Calculated properties

When AlRh (space group Pm-3m, no. 221) (tensile axis ∥ [100], all other σij = 0) is calculated with DFT (r2SCAN) (remark: past the first instability in r2SCAN), the bond length d of the most stretched Rh–Rh pair at a tensile strain of 42.5% is 4.241 Å, the bond length d of the most stretched Rh–Rh pair at a tensile strain of 45% is 4.316 Å, the bond length d of the most stretched Rh–Rh pair at a tensile strain of 47.5% is 4.390 Å, the bond length d of the most stretched Rh–Rh pair at a tensile strain of 50% is 4.465 Å, the bond length d of the most stretched Rh–Rh pair at a tensile strain of 52.5% is 4.539 Å and the bond length d of the most stretched Rh–Rh pair at a tensile strain of 55% is 4.614 Å.

We ran DFT (r2SCAN) on Rh2Si (space group Pnma) (Co2Si-type structure, axes b < a < c, in shear on (010) along [100], other stresses relaxed) and found that its length of the most stretched Rh–Rh bond at 0% shear strain is 2.810 Å, its length of the most stretched Rh–Rh bond at 1.4% shear strain is 2.829 Å, its length of the most stretched Rh–Rh bond at 3.5% shear strain is 2.860 Å, its length of the most stretched Rh–Rh bond at 7% shear strain is 2.918 Å, its length of the most stretched Rh–Rh bond at 10.5% shear strain is 2.992 Å and its length of the most stretched Rh–Rh bond at 12.2% shear strain is 3.037 Å.